Calculated properties

Oᵢ (q = 0) in Mo₆PtAl (P4̄m2, tetragonal) (32-atom cell, from the pure elements) was studied in r2SCAN+D3(BJ)-ATM, where its formation energy equals 0.1 eV.

The (110) surface of Ca4YIn5 (P4/mmm) (5.4 Å film) was studied in PBEsol, where its surface energy equals 0.8 J/m².

Within HSE06, the (11-20) surface of Ba2PtCuZn6 (R-3m) (9.9 Å film) is found to have a density of states within about 0.2 eV of the Fermi level of 0.397 states/eV per atom.

CoAg₃Al₄ (C222, orthorhombic) was studied in r²SCAN, where its volume equals 15 Å³ per atom.

Within PBEsol, Mn4Co3Ni (I4/mmm) is found to have a bulk modulus of 205 GPa.

Within HSE06, rock-salt InN (Fm3̄m, cubic) is found to have a shear modulus (Hill average) of 112.3 GPa, a Young's modulus (Hill average) of 282.2 GPa, an elastic constant C11 of 302.7 GPa, an elastic constant C12 of 138.0 GPa, an elastic constant C44 of 138.3 GPa and a Poisson's ratio (Hill average) of 0.256.

Within PBEsol, O substituting for S (6-fold site) in Nb3S4 (P63/m) (1 in 16) is found to have a substitution energy of -0.5 eV.

Co₅Pt₃Ni₆ (P3m1, trigonal) was studied in N12 (remark: doubtful: it includes the strain energy of another functional's geometry), where its formation energy equals 0.1 eV per atom.

Cu_Pd in a sheet of PdSnSe₄ (1 in 6) was studied in HISS, where its theoretical widest gap near the Fermi level equals 0.682 eV, its theoretical gap between filled and empty levels equals 0.682 eV, its net spin moment of the cell equals 1 μB and its largest spin moment on one atom equals 0.179 μB.

Ge_B (q = 0) in Cr₅B₂Ge (I4/mcm, tetragonal) (32-atom cell) was studied in PBEsol, where its density of states within about 0.4 eV of the Fermi level equals 0.990 states/eV per atom.

Within HSE06, v_Mn (q = 0) in MnAgAl₂ (P4/mmm, tetragonal) (32-atom cell, from the pure elements) (remark: doubtful: it includes the strain energy of another functional's geometry) is found to have a formation energy of 1.0 eV.

NbVMo₂Pt₈ (Fmmm, orthorhombic) was studied in PBEsol, where its density of states within about 0.4 eV of the Fermi level equals 0.621 states/eV per atom and its energy of mixing from NbMoPt4 and VMoPt4 in the Pmmm structure equals -0.915 meV/atom.